Calculated properties

- amorphous InGaZnO4, Zn atom (bonded to 6 O; to 4 O without the defect; 3.64 Å from the defect) at interstitial H (charge -1; as H on metal; nearest metals In at 1.8 Å, In at 1.9 Å, Ga at 3.1 Å, Ga at 3.2 Å and Zn at 3.4 Å): r²SCAN (remark: not checked against measurements; a learned potential made the glass; usually not the lowest form at this charge; includes a lasting rearrangement of the glass; without the cell's charged background, about 0.2 eV higher per unit of positive charge; with the core hole its sign may differ) initial-state Zn 1s binding-energy shift (relative to its element's mean in the defect-free film) -0.28 eV, initial-state Zn 1s binding-energy shift (relative to the same atom without the defect) -0.13 eV